Crystal, Functional, Remark, Energy of reaction with all species adsorbed separately [eV]
"O-transfer step from adsorbed CO2 to the Rh(111) surface, CO2* → CO* + O*", RPBE//rev-vdW-DF2, not checked against measurements, -0.38